First-principles data

According to HISS, an Oᵢ-Oᵢ pair in beta-Si₃N₄ (net spin 0 μB at charge 0 and 1 μB at charge -1, in a metastable form at charge 0) (remark: such values missed their lab check) has a relaxation energy (charge 0, from the geometry of charge -1) of 1.35 eV, a Huang Rhys factor (charge 0, from the geometry of charge -1) of 25, an effective phonon energy (charge 0, along the 0/-1 configuration coordinate) of 49 meV, a relaxation energy (charge -1, from the geometry of charge 0) of 1.25 eV, a Huang Rhys factor (charge -1, from the geometry of charge 0) of 23 and an effective phonon energy (charge -1, along the 0/-1 configuration coordinate) of 49 meV.
At the r2SCAN level, a Hᵢ-Al_Ge pair in rutile GeO₂ (charge 0, C1 symmetry, atom: the defect's H, with 1 O as neighbours) shows an on-site force constant (stiffest axis, with all other atoms held) of 40.2 eV/Å², an on-site force constant (middle axis, with all other atoms held) of 5.74 eV/Å², an on-site force constant (softest axis, with all other atoms held) of 2.52 eV/Å² and a harmonic zero-point energy with H less that with D of 95 meV.
According to r2SCAN, an added Na atom in a-GeS₂ (Fermi level at mid-gap) (remark: not checked against measurements; a learned potential made the glass; the cell was lower at charge 0, which isn't counted; the guest binds to a flaw of the glass in some cells) has a most stable charge state of 1 e.
At the rev-vdW-DF2 level, the reaction N2H4* → 2 NH2* on Ru(0001) precovered with 9.8 CO per nm² (1.02 nm² cell) (remark: this method missed its lab check on clean surfaces' barriers; any barrier to entering the layer is left out) shows an energy of the transition state relative to the gas-phase reactant of -1.48 eV.
At the r²SCAN+rVV10 level, layered hexagonal (held flat) ZnO with Sn on 4.17% of the cation sites and compensating vacancies on 4.17% of the cation sites (stress-free, one quasi-random Zn44Sn2O48 cell) shows a volume per cation site of 22.63 Å³ and a c/a ratio of 1.309.
According to PBEsol, a cluster of 3 Pt atoms on Mo(110) precovered with 0.5 ML of O at threefold sites in a (2×1) pattern (lowest form found, including any reaction with the surface) (remark: the same calculation in r2SCAN+rVV10 missed its lab check; it reacts with the surface, and a lower structure may well be missing; the program warned about an electronic state) has a binding energy per atom against free atoms (positive if bound) of 6.41 eV.
According to DD-PBE0 on HSE06 geometries, Sc on Hf's site next to a vacancy of O in HfZrO4 (space group Pc) (polar orthorhombic phase, Hf and Zr in alternate (001) planes, charge +2, spin 1/2, on the O site with 2 Hf and 1 Zr at a mean 2.11 Å, about C1 symmetry, nucleus: Zr with 7 O at 2.09 to 2.22 Å, 2.17 Å from the atom with the most spin) (remark: the isotropic part lacks core polarization) has an axial ⁹¹Zr hyperfine coupling b (A∥ = a + 2b) of 0.51 MHz.
According to r²SCAN-D4/SMD//B3LYP-D4 with no outer waters, the aqueous conversion of [Mg(C4H3O6)(H2O)4]⁻ (octahedral, singlet, ligand bound by 1 alcohol O and 1 alcohol OH, protonated at coordinated alcohol O) to [Mg(C4H4O6)(OH)(H2O)2]⁻ (octahedral, singlet, ligand bound by 1 alcohol OH and 2 carboxyl O, protonated at alcohol O and coordinated alcohol O) (balanced by liquid water; ligand, in any protonation state: L-tartrate) (remark: not checked against measurements) has a standard Gibbs energy change at 25 °C of -3.4 kJ/mol.
According to PBEsol ΔSCF on r²SCAN+rVV10 geometries, a Cl atom (in Cl3Si; bonded to Si; one of 3 alike) of the adsorbed product of the step O-H* + SiCl4 → O-SiCl3* + HCl on hydroxylated wurtzite ZnO(10-10) with 3.0 terminal OH, 3.0 bridging OH and 3.0 H₂O per nm² (coverage 0.75 per nm²) (remark: not checked against measurements; the product may have lower forms) has a core-level Cl 2p3/2 binding-energy shift (relative to Cl bonded to Si in gaseous SiCl4) of -1.99 eV.
At the r²SCAN-D4/SMD//B3LYP-D4 level, the aqueous cleavage of the Si-N bond of SiF3-NHSiH3 (a cluster model of silicon nitride) by HF2⁻ (6 further explicit waters, etchant at 1 mol/L, associative path) (remark: this method missed its lab check; rough, as its top isn't a saddle; ωB97M-V's Si-N barriers are far below those from measured etch rates) shows a Gibbs energy barrier at 25 °C (largest rise from the reactants or any minimum reached first) of 35.8 kJ/mol and a log10 of the Eyring rate per bond in s⁻¹ (25 °C, 1 mol/L of etchant) of 6.5.
According to r²SCAN+rVV10, a Sb atom (in C2H5OSb; bonded to O, and to O of the surface) of the adsorbed product of the step O-Sb(OEt)2* + H → O-Sb(OEt)* + EtOH (earlier: Sb(OEt)3 binds at O-H and loses OEt as EtOH) on low-cristobalite SiO₂ (101) facet terminated by single silanols at 4.9/nm² (coverage 0.61 per nm²) (remark: the product may have lower forms) has a bond length Sb-O of 1.96 Å, a bond length Sb-O (to the surface) of 1.98 Å and a height above the adsorbate-free surface's top heavy atom of 1.5 Å.
According to r²SCAN on r²SCAN+rVV10 geometries, a surface Ta atom (bonded to H and 3 N, and to C of the adsorbate; level with the adsorbate-free surface's top heavy atom) beside reacted HCOOH (split into CH2O (on Ta) and O (on Ta)) on bare θ-TaN(0001), ending in Ta (coverage 1.12 per nm²) (remark: the surface is metastable, as it has a lower form; other products may be lower) has a Bader charge of Ta (ground state) of 1.02 e and a Bader charge of Ta (with the core hole, counting its charge) of 0.41 e.
According to rev-vdW-DF2//r²SCAN+rVV10, the reaction WF6 → WF5* + F* (dissociative adsorption) on clean GaN(10-10) (0.99 nm² cell) (remark: not checked against measurements) has an adsorption energy before reaction (negative if bound) of -2.00 eV and a reaction energy (from the separated reactants to the product) of -1.99 eV.
According to HSE06, a Si monovacancy in the vicinity of the Si₀.₇₅Ge₀.₂₅(001)/SiO₂ interface with Si₀.₇₅Ge₀.₂₅ biaxially strained to the Si lattice parameter (5.0 Å into the Si0.75Ge0.25 from interface 1, at a site bonded to 1 Ge + 3 Si) (remark: one site in one model) has a net spin moment (charge state -2) of 0.00 μB and a shortest distance across the vacancy, Si-Si (charge state -2) of 2.47 Å.
At the r2SCAN level, hexagonal ZnO (P63mc) with P substituting for 2.78% of the Zn atoms (1.2×10²¹ cm⁻³) (periodic array of neutral dopants, at the undoped r2SCAN lattice, site symmetry m, no spin-orbit coupling) (remark: the same calculation in HSE06 missed its lab check; another form is close in energy, and other methods may prefer it) shows a Fermi level above the valence band edge of 2.473 eV, a rise of the absorption edge of 1.377 eV, an optical effective mass of the electrons of 0.513 m_e and a unscreened plasma energy of 1.78 eV.
According to HSE06 ΔSCF on r²SCAN geometries, an O atom (of a hydroxyl; neighbours Zn at 2.04 Å (which has 5 O), Zn at 2.10 Å (4 O), Zn at 2.15 Å (4 O), In at 2.63 Å (4 O); H at 0.988 Å; 0.99 Å from the defect) at interstitial H (charge -1; as a hydroxyl; nearest metals Zn at 2.3 Å, Zn at 2.4 Å, Zn at 2.5 Å, Zn at 2.5 Å and Zn at 2.5 Å) in amorphous ternary oxide containing indium and zinc in a mole ratio of 1 to 3 (remark: a learned potential made the glass; it may ionize in a larger cell; metals trap two of the electrons, and in HSE06 such forms are almost never as stable as charge +1; without the cell's charged background, about 0.2 eV higher per unit of positive charge) has a core-level O 1s binding-energy shift (relative to its element's mean in the defect-free film) of 1.30 eV.
According to TASK on r²SCAN+rVV10 geometries, V-doped 2H-MoTe₂ (P63/mmc) with 4.17% of Mo sites substituted (5.4×10²⁰ cm⁻³) (bulk layered crystal, periodic array of neutral dopants, at the undoped r2SCAN+rVV10 lattice, no spin-orbit coupling) (remark: not checked against measurements; the sampled k-points may miss some valleys) has a Fermi level below the valence band edge (undoped host with as many holes in jellium) of 0.131 eV.
According to r²SCAN-D4/SMD//B3LYP-D4, the aqueous cleavage of the Ge-O bond of Ge(OH)3-OSiH3 (a cluster model of SiGe's oxide) by H3PO4 (6 further explicit waters, etchant at 1 mol/L, associative path) (remark: this method missed its lab check) has a Gibbs energy of the reactant complex relative to the separated reactants (25 °C) of 14.1 kJ/mol, a Gibbs energy of the first transition state relative to the separated reactants (Ge-O forms, 25 °C) of 40.1 kJ/mol, a Gibbs energy of the first intermediate relative to the separated reactants (adduct, 25 °C) of 16.0 kJ/mol, a Gibbs energy of the second transition state relative to the separated reactants (H transfer, 25 °C) of 29.3 kJ/mol, a Gibbs energy of the second intermediate relative to the separated reactants (adduct, 25 °C) of 31.9 kJ/mol and a Gibbs energy of the third transition state relative to the separated reactants (Ge-O breaks, 25 °C) of 43.4 kJ/mol.
At the r²SCAN ΔSCF on r²SCAN+rVV10 geometries level, a Cl atom (bonded to Ta, and to Ti of the surface; one of 2 alike) of intact adsorbed TaCl5 on bare (101) surface of anatase TiO₂ (coverage 0.86 per nm²) (remark: not checked against measurements) shows a core-level Cl 2p3/2 binding-energy shift (relative to Cl bonded to Ta in gaseous TaCl5, a mean over 5 such atoms) of -1.99 eV, an initial-state part of the Cl 2p3/2 shift (relative to Cl bonded to Ta in gaseous TaCl5, a mean over 5 such atoms) of -0.77 eV and a final-state (screening) part of the Cl 2p3/2 shift (relative to Cl bonded to Ta in gaseous TaCl5, a mean over 5 such atoms) of -1.22 eV.
At the r²SCAN + T-matrix and Boltzmann transport level, the Niᵢ defect in monoclinic ZrO₂ (space group P2₁/c) (charge +2, no free-carrier scattering, 1e20 defects/cm³, axes a < b < c) (remark: this method missed its lab check on dopants that give free carriers; the defect's scattering is probably a little low; the host's anharmonic force constants fit less well than usual) shows a lattice thermal conductivity at 300 K (along a) of 9.27 W/(m K), a lattice thermal conductivity at 300 K (along b) of 10.8 W/(m K) and a lattice thermal conductivity at 300 K (perpendicular to a and b) of 8.19 W/(m K).
At the r²SCAN+rVV10 on r²SCAN geometries level, an extra Au atom in amorphous HfO2 (Fermi level at mid-gap) (remark: not checked against measurements; a learned potential made the glass) shows a most stable charge state of 1 e.
At the r²SCAN+rVV10 level, a surface In atom (bonded to 3 P, and to N of the adsorbate; 0.3 Å below the adsorbate-free surface's top heavy atom; one of 2 alike) beside the adsorbed product of the step N2H4 → NHNH2* + H* (N2H4 dissociates at a bond to H) on clean InP(110) (coverage 0.68 per nm²) (remark: the product may have lower forms) shows a shortest bond length In-P of 2.49 Å, a longest bond length In-P of 2.70 Å and a bond length In-N (to the adsorbate) of 2.15 Å.
At the r²SCAN with half a core hole level, an O atom (of a hydroxyl; neighbours Ga at 1.89 Å (which has 4 O), Ga at 1.94 Å (4 O); H at 0.968 Å; 0.97 Å from the defect) at interstitial H (charge +1; as a hydroxyl; nearest metals Ga at 2.5 Å, Ga at 2.6 Å, Ga at 3.1 Å, Ga at 3.4 Å and Ga at 3.5 Å) in amorphous ternary oxide containing gallium and zinc in a mole ratio of 5 to 1 (1 eV broadening, energy scale calibrated to ZnO's measured peak) (remark: not checked against measurements; a learned potential made the glass) shows a peak cross-section of the O K-edge absorption (1st of 3 peaks) of 1.82 Mb, a peak cross-section of the O K-edge absorption (2nd of 3 peaks) of 1.01 Mb and a peak cross-section of the O K-edge absorption (3rd of 3 peaks) of 0.66 Mb.
According to r²SCAN+rVV10, the reaction Si-C + H2S → Si-SH + H-C of one molecule with one Si-C bond in silicon oxycarbide (amorphous, 9 at% C, 0 at% H, model formula Si₄₂C₁₀O₆₄) (at one 1.93 Å bond picked as typical, with the attacked Si bonded to 2 O and 2 C, and the leaving C to 4 Si at angles of 108°, 111° and 127° to the bond, at the transition state) (remark: the glass is a bond-switching model) has a Bader charge of the attacked Si of 2.85 e, a Bader charge of the leaving C of -2.62 e, a Bader charge of the molecule's S of 0.05 e and a Bader charge of the transferred H of -0.06 e.
At the r²SCAN ΔSCF on r²SCAN+rVV10 geometries level, a Cl atom (bonded to In; accepting an H bond from O; one of 2 alike) of intact adsorbed InCl3 on OH-terminated amorphous HfO₂ (6.7 OH nm⁻²) (coverage 0.84 per nm²) (remark: not checked against measurements; one small patch, and a learned potential made the glass) shows a core-level Cl 2p3/2 binding-energy shift (relative to Cl bonded to In in gaseous InCl3) of -2.74 eV, an initial-state part of the Cl 2p3/2 shift (relative to Cl bonded to In in gaseous InCl3) of -1.69 eV and a final-state (screening) part of the Cl 2p3/2 shift (relative to Cl bonded to In in gaseous InCl3) of -1.05 eV.
At the r²SCAN+rVV10 level, an unsupported (110) slab of rutile TiO₂ (space group P42/mnm) containing 6 cation layers (2×1 cell, bare, doped with 1 Mg for Ti and 1 O vacancy per 38 Å² cell, dopants in the second cation layer) (remark: not checked against measurements) shows a mean change on doping in the bond vectors of cation layer 1 (counted from the face near the dopants) of 0.33 Å, a mean change on doping in the bond vectors of cation layer 2 (counted from the face near the dopants) of 0.30 Å, a mean change on doping in the bond vectors of cation layer 3 (counted from the face near the dopants) of 0.12 Å, a mean change on doping in the bond vectors of cation layer 4 (counted from the face near the dopants) of 0.06 Å, a mean change on doping in the bond vectors of cation layer 5 (counted from the face near the dopants) of 0.03 Å and a mean change on doping in the bond vectors of cation layer 6 (counted from the face near the dopants) of 0.01 Å.
According to r2SCAN, a V_Ga-F_O pair in beta-Ga₂O₃ (on the Ga site with 4 O neighbours at a mean 1.84 Å and the O site with 3 Ga neighbours at a mean 1.91 Å, net spin 1 μB at charge -1 and 0 μB at charge -2, in a metastable form at charge -2) (remark: the host also self-traps holes; such energies were too low in their lab check) has a vertical emission energy if radiative (hole capture at charge -2) of 0.51 eV and a vertical photoionization energy (hole release from charge -1) of 2.53 eV.
At the ωB97X-D3(BJ) level, gaseous Fe(dmbd)(CO)3⁻ (doublet, rearranged, anion of: tricarbonyl(2,3-dimethylbutadiene)iron) shows a zero-point energy of 4.566 eV.
At the HSE06 on r²SCAN geometries level, an H that isn't a hydroxyl's at an O vacancy holding one H (charge 0; with one electron trapped on metals) in amorphous 1:4:1 indium-gallium-zinc oxide (remark: not checked against measurements; a learned potential made the glass; such forms are almost never the stable ones; most sites may ionize in a larger cell; some sites aren't minima in HSE06; some sites have a separate and much higher structure than the next lower charge's) shows an isotropic ¹H hyperfine coupling (mean over 21 sites) of 71 MHz, an isotropic ¹H hyperfine coupling (lowest of 21 sites) of -23 MHz, an isotropic ¹H hyperfine coupling (highest of 21 sites) of 592 MHz, a scatter (1σ) of the isotropic ¹H hyperfine coupling (over 21 sites) of 138 MHz, an isotropic ¹H hyperfine coupling (mean over the 4 sites where it's bonded to 1 Ga) of 32 MHz and an isotropic ¹H hyperfine coupling (mean over the 9 sites where it's bonded to 2 Ga) of 90 MHz.
At the r²SCAN with HSE06 band edges level, the Kᵢ defect in InAl₇N₈ (space group Cm) (an ordered alloy, with chemical potentials relative to the elements of -1.32 eV for K) (remark: a lower state may be missing; not checked against measurements) shows a formation energy with Fermi level at valence band top (charge +1) of 6.45 eV and a formation energy with Fermi level in mid gap of 8.71 eV.
At the PBEsol level, α-PbO₂-structured TiO₂ with 1 Ti replaced by In and 1 O replaced by Cl in a cell of 16 formula units (lowest arrangement found, stress-free) (remark: the same calculation in r2SCAN+rVV10 missed its lab check; the rutile cell can't hold a distortion that may lower it; these methods wrongly put other TiO2 phases below rutile; the α-PbO2-type cell's phonons weren't tested) shows an energy relative to the rutile phase of -3.1 meV per formula unit.
At the RPBE at r²SCAN's lattice level, a Hᵢ-In_Cd pair in CdTe (charge 0, C3v symmetry, local vibrational mode: the 3rd highest of 3, mostly of atoms other than the defect's H, 2-fold degenerate) (remark: may lie within the host's longitudinal optical band) shows a harmonic wavenumber (64-site cell, one k-point) of 167 cm-1.